DFT results

formula & symmetry & method & atomic volume [Å3/atom] \\
\hline
CdGa2 & I41/amd & vdW-DF-cx & 20.5 \\